crystal & symmetry & case & functional & remark & result \\
\hline
substrate-free ZrO$_2$ film 8 cation layers thick, cut parallel to the ($\bar{1}$01) plane of the monoclinic P21/c crystal & - & O adatoms bound as peroxide, 3 per 35 Å² on each surface & r2SCAN+rVV10 & not checked against measurements; the k-mesh can miss a band edge & electron affinity (from the bulk band edge, mean of both faces) 4.21 eV \\
amorphous InGaZnO_x (In/Ga/Zn molar ratio 3/2/1) & - & O atom (bonded to 3 Ga; to 1 In and 2 Ga without the defect; 3.52 Å from the defect) at interstitial H (charge -1; as a hydroxyl; nearest metals In at 2.6 Å, In at 2.7 Å, In at 2.9 Å, In at 2.9 Å and Ga at 3.2 Å) & r2SCAN meta-GGA & such values missed their lab check; a learned potential made the glass; it may ionize in a larger cell; metals trap two of the electrons, and in HSE06 such forms are almost never as stable as charge +1; the sign means little, as η is near 1 & quadrupole coupling C_Q of ¹⁷O -2.48 MHz; field-gradient asymmetry η 0.92 \\
gas-phase dissociative ionization e⁻ + n-C3F7OCH3 → n-C3F7⁺ + OCH3 + 2 e⁻ & - & parent molecule: heptafluoropropyl methyl ether & PBE0-D3(BJ)//ωB97X-D3(BJ) & - & thermochemical threshold energy at 0 K 13.17 eV \\
MgO & Fm-3m & As on O's site, charge +1, 2 unpaired electrons, no free-carrier scattering, 1e20 defects/cm³ & r2SCAN + T-matrix and Boltzmann transport & this method missed its lab check on dopants that give free carriers; the defect's scattering is probably a little low; leaves out scattering by the defect's spin or reorientation & lattice thermal conductivity at 300 K (free paths limited by boundaries to 20 nm) 14.2 W/(m K); lattice thermal conductivity at 300 K (free paths limited by boundaries to 100 nm) 20.5 W/(m K); lattice thermal conductivity at 300 K (free paths limited by boundaries to 1000 nm) 26.7 W/(m K) \\
FSG (SiOF) with 7 at.% F (modeled as Si$_{36}$F$_8$O$_{68}$) & - & one He atom, guest in the most stable position of one cell, its centre 3.16 Å from the nearest atom of the empty glass, nearest guest–host pair He–O at 3.16 Å & r2SCAN on r2SCAN+rVV10 geometries & not checked against measurements; the glass is a bond-switching model & solution energy (from the free gas, negative if bound) -0.01 eV \\
wurtzite ZnO with Li on 8.33% of the cation sites and compensating vacancies on 4.17% of the O sites & - & unstressed single-domain crystal, disorder represented by a single Zn$_{44}$Li$_4$O$_{46}$ quasirandom cell & r2SCAN+rVV10 & - & clamped-ion piezoelectric constant e33 -0.61 C/m²; internal-strain part of the piezoelectric constant e33 1.92 C/m²; clamped-ion elastic constant C33 299 GPa \\
Ga-doped tetragonal (P42/nmc) ZrO$_2$ with Ga on 6.25% of cation sites and compensating vacancies on 1.56% of O sites & - & polar-phase (001) in-plane lattice, ε$_∥$ = -2%, this phase in its lowest-energy epitaxial orientation, single quasirandom Zr$_{30}$Ga$_2$O$_{63}$ supercell & DFT (PBEsol) & not checked against measurements & shortest edge of the pseudocubic cell 4.940 Å; middle edge of the pseudocubic cell 5.101 Å; longest edge of the pseudocubic cell 5.142 Å \\
gas-phase reaction SiBr2(CH3)2 → SiBr(CH2)(CH3) + HBr & - & - & ωB97M(2)//PBE0-D3(BJ) & the same calculation in ωB97M-V missed its lab check on main-group barriers; the saddle lies below the separated products & activation enthalpy at 298 K (one step) 318.7 kJ/mol \\
4-methylamino-3-penten-2-one adsorbed on bare Cu(111) & - & non-dissociative adsorption, θ = 1.14 nm⁻² & rev-vdW-DF2 & the same calculation in r2SCAN+rVV10 missed its lab check & adsorption energy (negative if bound) -0.88 eV \\
gaseous MoOCl(OH) & - & name: chloro(hydroxo)oxomolybdenum & ωB97X-D3(BJ) & - & shortest Mo-O distance (center to ligand) 1.650 Å; longest Mo-O distance (center to ligand) 1.887 Å; Mo-Cl distance 2.284 Å; smallest Cl-Mo-O angle 115 degrees; largest Cl-Mo-O angle 117 degrees; O-Mo-O angle 128 degrees \\
Ti adatom on substrate-free graphene with a nanopore of four missing atoms (one C and its three nearest neighbours) & - & - & r2SCAN+rVV10 & this method missed its lab check & binding energy (at its deepest site, against the free atom, positive if bound) 5.50 eV; energy relative to bulk Ti (at its deepest site) -0.63 eV; energy relative to an adatom on the pristine sheet (at its deepest site) -4.00 eV \\
gaseous CHFClBr & - & name: bromochlorofluoromethane & r2SCAN-D4//ωB97X-D3(BJ) & not checked against measurements & adiabatic electron affinity (the anion is in loosely held pieces) 1.21 eV \\
beta-trisilicon tetranitride & - & N$_{\mathrm{Si}}$ defect, total magnetization (μB): 0 for q = -1, 1 for q = -2 & r2SCAN meta-GGA & such barriers missed their lab check, and real ones can be far lower & classical capture barrier from the configuration-coordinate curves (electron capture at charge -1) 1.23 eV; Marcus capture barrier (electron capture at charge -1) 0.71 eV; classical capture barrier from the configuration-coordinate curves (hole capture at charge -2) 0.82 eV; Marcus capture barrier (hole capture at charge -2) 0.56 eV \\
aqueous HF + H$_3$O⁺ etch step on SiN_x (cage cluster Si$_4$(NH)$_6$, Si-N bond broken at corner Si(NH$_2$)-NH, other corners H-passivated) & - & explicit solvation by 3 extra waters, 1 molar etchant in preassociated form, associative channel, distinct from the lowest channel identified & LC-ωPBE-D3(BJ)/SMD//B3LYP-D4 & this method missed its lab check; ωB97M-V's Si-N barriers are far below those from measured etch rates & Gibbs energy barrier at 25 °C (largest rise from the reactants or any minimum reached first) 26.7 kJ/mol \\
gas-phase reaction PH2F → PH + HF & - & - & CCSD(T)//PBE0-D3(BJ) & not checked against measurements; the products need a change of spin & activation enthalpy at 298 K (one step) 309.8 kJ/mol \\
an adatom of Na on free-standing monolayer phosphorene & - & - & rev-vdW-DF2 & depends on the cell's size; not checked against measurements & binding energy of the free neutral atom to the sheet (positive if bound) 1.52 eV \\
Y/Ta-codoped ZrO$_2$ in the antipolar Pbca phase, 12.5 cation% Y and 12.5 cation% Ta & - & cell and ions relaxed to zero stress, single Zr$_{24}$Y$_4$Ta$_4$O$_{64}$ SQS cell & DFT (PBEsol) & not checked against measurements & shortest edge of the pseudocubic cell 5.036 Å; middle edge of the pseudocubic cell 5.088 Å; longest edge of the pseudocubic cell 5.251 Å \\
isolated neutral Zn–Mo diatomic system & - & for the lowest-energy unrestricted determinant found & scalar-relativistic ωB97M-V & unlike r2SCAN's & net number of unpaired spins (1.5 Å apart) 2; net number of unpaired spins (1.8 Å apart) 4 \\
a shorted capacitor of polar (Pca21) Hf0.5Zr0.5O2 (001) between Zr(0001) electrodes & - & 8 cation planes thick, ordered alloy, hcp Zr strained to fit the film, abrupt single-domain model, polarization counted from cubic fluorite & PBEsol on r2SCAN+rVV10 geometries & the same calculation in HSE06 missed its lab check; the electrode is strained by up to 6.6%; an electrode reconstructed & electron barrier (interface that the polarization points away from) 0.72 eV; electron barrier (interface that the polarization points toward) 1.15 eV; hole barrier (interface that the polarization points away from) 3.32 eV; hole barrier (interface that the polarization points toward) 2.89 eV \\
ZnInGaO4 & R3m & Fe on Zn's site, ordered model, charge +2, 4 unpaired electrons, no free-carrier scattering, 1e20 defects/cm³, averaged over directions & r2SCAN + T-matrix and Boltzmann transport & this method missed its lab check on dopants that give free carriers; the defect's scattering is probably a little low; leaves out scattering by the defect's spin or reorientation; the real, disordered material conducts heat much less well & lattice thermal conductivity at 300 K (free paths limited by boundaries to 20 nm) 5.03 W/(m K); lattice thermal conductivity at 300 K (free paths limited by boundaries to 100 nm) 8.55 W/(m K); lattice thermal conductivity at 300 K (free paths limited by boundaries to 1000 nm) 14.4 W/(m K) \\
the gas-phase reaction Sb(iBu)3 → SbH(iBu)2 + Me2C=CH2 & - & - & ωB97M(2)//PBE0-D3(BJ) & not checked against measurements & reaction enthalpy at 298 K 94.5 kJ/mol \\
H loss from SiHN(CH$_3$)$_2$* to give SiN(CH$_3$)$_2$* and H* on the Si-terminated (210) facet of TiSi (axis convention b < c < a) & - & - & harmonic transition-state theory on rev-vdW-DF2 & this method missed its lab check on barriers & log10 of the forward rate constant in s⁻¹ (200 °C) 8.4; log10 of the forward rate constant in s⁻¹ (300 °C) 9.2; log10 of the forward rate constant in s⁻¹ (400 °C) 9.8; log10 of the backward rate constant in s⁻¹ (300 °C, per site at unit coverages) 10.4 \\
initially bare Si0.5Ge0.5(100), with buckled dimers (p(2×2)), after adsorbing 13.1 F per nm² & - & A = 1.23 nm² per surface cell & r2SCAN+rVV10 & a rebuilt layer, which a real surface needn't reach; one random arrangement of the alloy & number of broken back bonds in the cell 9 \\
the gas-phase reaction Zr(NEt2)4 → Zr(NHEt)(NEt2)3 + C2H4 & - & - & transition-state theory on ωB97M-V//PBE0-D3(BJ) & not checked against measurements & log10 of the high-pressure rate constant in s⁻¹ (200 °C) -16.4; log10 of the high-pressure rate constant in s⁻¹ (300 °C) -11.3; log10 of the high-pressure rate constant in s⁻¹ (400 °C) -7.6 \\